Simulation summary

Task: estimate the r²SCAN+D3(BJ) result for Sc substituting for Ti (14-fold site) in Ti (P6/mmm) (1 in 36).
Answer: DOS near E_F (about ±0.4 eV) 0.963 states/eV per atom

Task: estimate the MS2 result for SnGe9 (I-4m2).
Answer: DOS near E_F (about ±0.4 eV) 0.037 states/eV per atom

Task: estimate the BEEF-vdW result for Ta2Nb2V3C7 (R-3m).
Answer: DOS near E_F (about ±0.4 eV) 0.484 states/eV per atom

Q: What does r2SCAN give for Al₃Ru₆Nb₂Ti (C2/m)?
A: The DOS near E_F (about ±0.4 eV) is 0.462 states/eV per atom.

Q: What does r2SCAN give for substitutional As on the N site (As_N) (site 2 of 2) in Sc₃MgN (P1) (1 in every 6 substituted)?
A: The DOS near E_F (about ±0.4 eV) is 0.873 states/eV per atom.

Task: estimate the r2SCAN result for a neutral vacant vanadium site (Va_V) in GaRhV₆ (Pm3̄) (supercell size: 32 atoms).
Answer: DOS near E_F (about ±0.4 eV) 0.997 states/eV per atom

Task: estimate the HSEsol result for RhY₂Mg (P4/mmm).
Answer: DOS near E_F (about ±0.4 eV) 0.586 states/eV per atom

Q: What does SOGGA give for substitutional Pb on the Sb site (Pb_Sb) in Ni₉Ti₂Sb (P4/mmm) (1 in every 4 substituted)?
A: The DOS near E_F (about ±0.4 eV) is 0.448 states/eV per atom.

Task: estimate the PBEsol result for substitutional Pd on the Au site (Pd_Au) (next to 10 Au and 2 Ni) in Au₇Ni (Fm3̄m) (1 in every 28 substituted) (remark: doubtful).
Answer: DOS near E_F (about ±0.4 eV) 0.525 states/eV per atom

Task: estimate the r²SCAN+SOC result for a neutral C interstitial (Cᵢ) in CuIr₂Zr (P4/mmm) (supercell size: 32 atoms).
Answer: DOS near E_F (about ±0.4 eV) 0.460 states/eV per atom

Task: estimate the r2SCAN result for a neutral vacant C site (Va_C) (site 3 of 5) in Si₈C₇Ge (Pmm2) (supercell size: 32 atoms).
Answer: DOS near E_F (about ±0.4 eV) 0.089 states/eV per atom

Task: estimate the PBEsol result for Re₂Zr₁₃Te₁₂ (P1) (dopants close together).
Answer: DOS near E_F (about ±0.4 eV) 0.589 states/eV per atom and pair interaction energy (negative = attractive) 1.157 eV

Task: estimate the HSE12 result for a neutral Ni vacancy in Ni3Al (P63/mmc) (24-atom cell).
Answer: DOS near E_F (about ±0.4 eV) 0.223 states/eV per atom, spin polarization near the Fermi level 14.27 % and largest single-site spin moment (m_max) 0.838 Bohr magnetons

Q: What does HSE06 give for the neutral Pt self-interstitial (Ptᵢ) in Sn₄PtIr₃La₂ (P4̄m2) (supercell size: 30 atoms)?
A: The DOS near E_F (about ±0.4 eV) is 0.479 states/eV per atom.

Q: What does HSE06 give for substitutional Te on the Se site (Te_Se) in CuY₄SeS₂ (P2/m) (1 in every 4 substituted)?
A: The DOS near E_F (about ±0.4 eV) is 0.442 states/eV per atom.

Task: estimate the PBEsol+U result for a neutral Li interstitial (Liᵢ) in americium(III) chloride (P6₃/m) (supercell size: 24 atoms) (remark: doubtful).
Answer: DOS near E_F (about ±0.4 eV) 0.327 states/eV per atom and spin polarization near the Fermi level 100 %

Q: What does r²SCAN-L give for the neutral Mg self-interstitial (Mgᵢ) in ScMg₇ (Fm3̄m) (supercell size: 64 atoms)?
A: The DOS near E_F (about ±0.4 eV) is 0.692 states/eV per atom.

Task: estimate the AM05 result for a neutral vacant As site (Va_As) (8-fold site) in Hf₂GeAs₃ (P4̄m2) (supercell size: 24 atoms).
Answer: DOS near E_F (about ±0.4 eV) 0.372 states/eV per atom

Q: What does PBEsol give for a neutral Co-on-W antisite in WCo2Ga (P4/mmm) (32-atom cell)?
A: The DOS near E_F (about ±0.4 eV) is 0.744 states/eV per atom.

Q: What does OFR2 give for a neutral Al-on-Mo antisite (Al_Mo) (8-fold site) in Al₂Mo₄WTa (R3̄m) (supercell size: 32 atoms)?
A: The DOS near E_F (about ±0.4 eV) is 0.881 states/eV per atom.

Task: estimate the HSE06 result for a neutral N vacancy (site 1 of 3) in In5N3P2 (R3m) (30-atom cell).
Answer: DOS near E_F (about ±0.4 eV) 0.123 states/eV per atom

Q: What does r²SCAN+SOC give for Al substituting for Pt in MgHfPtZn (F-43m) (25% Al)?
A: The DOS near E_F (about ±0.4 eV) is 0.308 states/eV per atom.

Task: estimate the LDA (VWN) result for MnAu5Cu2 (Pbam).
Answer: DOS near E_F (about ±0.4 eV) 0.382 states/eV per atom, spin polarization near the Fermi level -24.69 % and largest single-site spin moment (m_max) 3.829 Bohr magnetons

Task: estimate the r2SCAN result for Mo₃Ge₄Si₂ (C2/m).
Answer: DOS near E_F (about ±0.4 eV) 0.159 states/eV per atom

Q: What does WC give for a neutral Ga vacancy in MgAu8Ga2 (P-1) (33-atom cell)?
A: The DOS near E_F (about ±0.4 eV) is 0.258 states/eV per atom.

Q: What does HSE06 give for Pd₇Pt₃ (P1̄)?
A: The DOS near E_F (about ±0.4 eV) is 1.150 states/eV per atom.

Q: What does rev-vdW-DF2 give for InBi4Te7 (P-3m1)?
A: The DOS near E_F (about ±0.4 eV) is 0.225 states/eV per atom.

Q: What does PBEsol give for Ti6Cu4InPb5 (Amm2)?
A: The DOS near E_F (about ±0.4 eV) is 0.820 states/eV per atom.

Q: What does r2SCAN give for a neutral vacant Al site (Va_Al) in Al₄Ni₃Pt (I4/mmm) (supercell size: 32 atoms)?
A: The DOS near E_F (about ±0.4 eV) is 0.454 states/eV per atom.

Q: What does r²SCAN+D3(BJ) give for substitutional Se on the S site (Se_S) (site 2 of 4) in W₃NbS₄Te₄ (Pm) (1 in every 8 substituted)?
A: The DOS near E_F (about ±0.4 eV) is 0.354 states/eV per atom.

Q: What does HSE06 give for a neutral vacant Mg site (Va_Mg) in ZnAuMg₂Ba (I4mm) (supercell size: 25 atoms)?
A: The DOS near E_F (about ±0.4 eV) is 0.555 states/eV per atom.

Task: estimate the MS0 result for a neutral Si interstitial in Hf2CoNi2Si4 (P3m1) (36-atom cell).
Answer: DOS near E_F (about ±0.4 eV) 0.427 states/eV per atom